Computed values

Crystal	Symmetry	System	Method	Average outward displacement of the defect's nearest neighbors [Å]	Largest atomic shift in the host crystal [Å]
tetragonal CuCr₅Se₈	I4̄m2	neutral vacancy on the chromium sublattice (VCr) (6-fold site), 28-atom cell	r²SCAN	0.075	0.094
Sr₂MnSi₂O₇ melilite	-	neutral silicon-on-manganese antisite defect (SiMn), 48-atom cell	r²SCAN	-0.380	0.491
monoclinic Ga₃Al₅As₈	Pm	neutral vacancy on the arsenic sublattice (VAs) (site 5 of 8), 64-atom cell	r²SCAN	-0.240	0.295
tetragonal Nb₅Pt₄Cu	P4/mmm	neutral platinum-on-copper antisite defect (PtCu), 40-atom cell	r²SCAN	0.023	0.042